First-principles data

The (11-20) facet of NiAs-type LaI (9.9 Å thick) was studied in DFT (PBE), where its average DOS within approximately ±0.2 eV of the Fermi level equals 0.923 states/eV per atom.